Computed values

Q: What does DFT-r2SCAN give for WBaAs3 in C2/m (external pressure of 4.5 GPa)?
A: The mean atomic volume is 27 A^3/atom.